Within PET-OMat-S+D3(BJ) (machine-learned potential), monoclinic WMo2S4Te2 in Cm, No. 8 (uniaxial strain ε = +1% along [010]) is found to have a frequency of the lowest Γ-point optical mode (negative values denote imaginary frequencies) of 87.87 cm⁻¹. rhombohedral BaCu4P2 in R-3m, No. 166 was studied in MACE-MPA-0 (machine-learned potential), where its frequency of the lowest Γ-point optical mode (negative values denote imaginary frequencies) equals 69.78 cm⁻¹. Ba2TiOS3 in Immm was studied in PBEsol, where its frequency of the lowest Γ-point optical mode (negative values denote imaginary frequencies) equals -373.5 cm⁻¹. cubic Y6InSnC2 in Fm-3m, No. 225 was studied in MACE-MPA-0 (machine-learned potential), where its frequency of the lowest Γ-point optical mode (negative values denote imaginary frequencies) equals 39.09 cm⁻¹.